Calculated properties

With hybrid DFT (HSE06), we obtain for β-cristobalite-type GeO2 (space group I-42d) (uniaxially strained by -1.2% along [001]) a ⟨ε⊥⟩ of 0.394 %.